Calculated properties

Formula; Symmetry; Case; Functional; Result
CsAuCdSe2; Cmme; (001)-plane biaxial strain: +0.75%; r²SCAN; volume 31.7 Å^3/atom
YAgCuSi2; I-4m2; -; HSE06; "elastic tensor component C33 201.4 GPa; elastic tensor component C44 84.07 GPa; ν_H 0.238; polycrystalline P-wave velocity 5.735 km/s; polycrystalline transverse sound velocity 3.365 km/s; Θ_D (elastic) 430.7 K"